First-principles data

formula  symmetry  method  compression modulus [GPa]
Ti3CoPd2Ge3  Amm2  DFT (PBE)  155